Formula & System & Method & Remark & Log10 of the uptake rate on Mo(110) over that on dried SiO2 (250 °C) & Log10 of the uptake rate on Mo(110) over that on dried SiO2 (400 °C) \\
\hline
bare Mo(110) versus dried amorphous SiO2, with strained, exposed Si and 1.4 free OH per nm² & initial uptake of MoCl5 with no inhibitor, precursor at 10 Pa & transition-state theory on rev-vdW-DF2//r2SCAN+rVV10 (no better than guessing on published processes) & this method missed its lab check on sticking probabilities; first steps on ideal surfaces, not a film's selectivity; one patch of a glass that a learned potential made; the slab has a lower form; this approach missed its lab check on selectivity; uptake on Mo(110) may be too high; uptake on dried SiO2 may be too high & 0.0 & 0.0 \\